Simulation summary

* Si52N56H16 model of Si-rich a-SiN:H with 13% hydrogen content, one Ar atom, at one cell's bottleneck, in a ring of 6 Si and 5 N atoms, centred 0.92 Å from the nearest atom of the undisturbed glass, closest contact Ar to N 2.52 Å: rev-vdW-DF2 on r2SCAN+rVV10 geometries (remark: not checked against measurements; the glass is a bond-switching model; bonds of the glass change) bottleneck energy of the easiest permeation path through the glass, relative to the permeant in vacuum 5.66 eV, diffusion barrier (highest point on the lowest-barrier path through the glass, relative to the lowest-energy site) 5.45 eV
* Si(100)-(2×1), with one F on each dimer atom, etch step Br(g) → Br (on its neighbour Si), with the surface's Si-Si parted (the first reaction of Br• near the Si-Si dimer bond of (*Si)2(*SiF)SiF), 1.18 nm² cell: HSE06-D3(BJ)//r2SCAN+rVV10 (remark: this method missed its lab check on barriers; a barrierless path may exist; a lower path may exist; another bond may react more easily; its electronic state is in doubt; other bonds change too; semilocal DFT tends to lower or remove radicals' barriers; the etchant has already bound at the start; the path was followed in a higher electronic state; the saddle may be that of another motion; without the halogen atom's spin-orbit coupling) apparent activation barrier relative to the separated reactants -0.69 eV
* SiFCH3* dissociation to SiCH3* and F* on NiSi(010) with mixed Ni/Si termination (indexed with b < a < c): harmonic transition-state theory on RPBE//rev-vdW-DF2 log10 of the forward rate constant in s⁻¹ at 200 °C 9.4, log10 of the forward rate constant in s⁻¹ at 300 °C 9.9, log10 of the forward rate constant in s⁻¹ at 400 °C 10.2, log₁₀(k_−1/s⁻¹), reverse step, per site with θ = 1 for each reacting adsorbate, T = 300 °C 6.4
* reaction Rh(hfac)(CO)2* → Rh(hfac)(CO)* + CO* on Rh(211) precovered with 5.6 CO per nm², 1.78 nm² cell, hfac: hexafluoroacetylacetonate: rev-vdW-DF2 Rh-C bond length in the transition state (breaking bond) 2.44 Å, TS imaginary mode frequency with a frozen slab (absolute value) 127 cm⁻¹, q_ads(TS), net Bader charge -0.92 e, change in forward activation energy on including zero-point energy -0.04 eV
* polar orthorhombic (Pca21) ZrO2 with Ce on 12.5% of the cation sites, (001) film at +2% biaxial strain, one quasi-random Zr28Ce4O64 cell, uniform polarization reversal with oxygen crossing the cation planes, through Pbcm: r2SCAN+rVV10 V/N_cation at the transition state 34.58 Å3, calculated E_g (at the transition state) 1.9 eV
* CH3C(O)CHCCH2 adsorbed on RuAl(110) exposing both Al and Ru atoms: detailed balance with unit sticking on optB88-vdW//rev-vdW-DF2 (remark: the same calculation in rev-vdW-DF2 missed its lab check on binding energies) log10 of the rate constant for desorption in s⁻¹ at 200 °C -13.6, log10 of the rate constant for desorption in s⁻¹ at 300 °C -7.8, log10 of the rate constant for desorption in s⁻¹ at 400 °C -3.8
* SiC in P63mc, W substituting for Si at the Si core of an intrinsic (vacancy-type) Frank partial, polytype 4H, Burgers vector b = 1/4[0001], line sense ⟨11-20⟩, fault lying in (0001), best core structure located, defects 12.3 Å apart along the core: r²SCAN distance between W and its closest neighboring atom at the core, charge 0 1.92 Å, Löwdin Q(W), core site, charge state 0 0.85 e, separation between the most favourable binding site and the centre of the dislocation core in charge state 0 1.3 Å, excess Voronoi volume of its most stable site in the clean dislocation core, for charge state 0 12.9 %
* reaction Ru(cymene)(tmm)* → Ru(tmm)* + cymene* on Ru(0001) precovered with 3.8 NH per nm², 1.59 nm² cell, cymene: p-cymene, tmm: trimethylenemethane: RPBE//rev-vdW-DF2 (remark: the path may rise further; any barrier to entering the layer is left out; only an estimate, as no saddle converged) saddle-point energy with respect to the gaseous reactant 2.89 eV
* reaction PtCl2(CO)2* → PtCl2(CO)* + CO* on Si-terminated PtSi(011) (axes b < a < c) precovered with 5.7 I per nm², periodic surface cell of 1.58 square nanometres: r2SCAN+rVV10//rev-vdW-DF2 (remark: the same calculation in rev-vdW-DF2 missed its lab check on clean surfaces' barriers; the surface itself rearranges; it may split as it lands; the layer rearranges into a higher form than its reference, and a lower one may exist; getting through the layer probably has a higher barrier; only an estimate, as no saddle converged) reaction barrier measured from the adsorbed reactant 1.47 eV
* single Ge adatom on one-layer WS2: r2SCAN+rVV10 nearest-neighbor S distance at the saddle point of the minimum-barrier hop 2.54 Å, height above the topmost atom of the clean surface at the saddle point of the lowest-barrier hop 2.05 Å, q_Bader(TS), lowest-barrier hop 0.40 e, absolute Hirshfeld spin moment of the adatom at the saddle point of the easiest hop 1.06 μB
* Cl loss from WCl5* to give WCl4* and Cl* on the Si-terminated (112) facet of tetragonal-phase WSi2 already carrying 7.2 H adatoms per nm², periodic surface cell of 1.24 square nanometres: rev-vdW-DF2 (remark: this method missed its lab check on clean surfaces' barriers; the layer rearranges into a higher form than its reference, and a lower one may exist; the surface itself rearranges) reaction barrier measured from the adsorbed reactant 0.54 eV
* RhSi in Pnma, Mn dissolved, Δμ_i ≤ 0 and vacancy E_f ≥ 0 as the only bounds on the rich limits, no limits from other compounds: PBEsol on r2SCAN geometries (remark: not checked against measurements) activation energy for interstitial diffusion at equilibrium under Rh-rich conditions, referenced to the most stable site 2.92 eV, activation energy for interstitial diffusion at equilibrium under Si-rich conditions, referenced to the most stable site 4.36 eV
* a shorted capacitor of polar (Pca21) Hf0.5Zr0.5O2 (001) between RuAl(110) electrodes, 8 cation planes thick, ordered alloy, CsCl-type RuAl strained to fit the film, abrupt single-domain model, polarization counted from cubic fluorite, with 1/2 O removed and 1/2 N added for each outermost cation at its top interface, polarized away from the top interface: r2SCAN+rVV10 (remark: not checked against measurements) out-of-plane polarisation at the film centre normalised to the bulk value 100 %
* GaN(0001) with 75% of the surface Ga atoms terminated by OH and 25% by H2O, etch step *Ga + *OH + HBr(g) → *Ga-Br + H2O(g) (HBr turning OH into H2O), in-plane supercell area: 1.05 nm2: RPBE//r2SCAN+rVV10 (remark: not checked against measurements; a better way to the gas may need less; a higher saddle may lie on the way; other bonds change too; the polar slab has an unscreened field; the saddle covers only a later part of the step; the saddle may be that of another motion; the surface is metastable, as it has a lower form) overall activation barrier including product desorption (maximum energy increase from any state to a subsequent one) 0.67 eV
* SiO2/Si(001) stack, Si dangling bond (backed by three Si, a model of the Pb1 centre) with added S (charge +1; at the interface; nearest its centre are S at 1.1 Å, Si at 1.1 Å and Si at 2.4 Å) in a stack: PBEsol on HSE06 geometries (remark: atoms' shifts narrowly missed their lab check; one small model of the interface) initial-state Si 2p BE with the defect minus that without it, for one atom 1.1 Å from the defect center 0.80 eV, initial-state Si 2p BE with the defect minus that without it, for one atom 2.4 Å from the defect center 0.61 eV, initial-state Si 2p BE with the defect minus that without it, for one atom 2.6 Å from the defect center 0.12 eV, initial-state Si 2p BE with the defect minus that without it, for one atom 3.0 Å from the defect center 0.22 eV, initial-state Si 2p BE with the defect minus that without it, for one atom 3.1 Å from the defect center 0.39 eV, defect-induced ΔE_B(O 1s) (initial state, averaged over 2 atoms 3.4 Å from the defect center) 0.12 eV
* polar orthorhombic HfO2 in Pca21, titanium-nitrogen pair (Ti_Hf–N_O), charge 0, spin 1/2, on the O site with 3 Hf at a mean 2.10 Å, about C1 symmetry, nucleus: Hf with 6 O at 2.03 to 2.24 Å and 1 N at 2.26 Å, 2.26 Å from the atom with the most spin: HSE06 (remark: hardly checked against measurements for such a metal; this charge is never the stable one; the electron may be partly the host's own; the isotropic part lacks core polarization) A_iso(¹⁷⁷Hf) -16.4 MHz, ¹⁷⁷Hf anisotropic hyperfine parameter b (A∥ = a + 2b) -0.35 MHz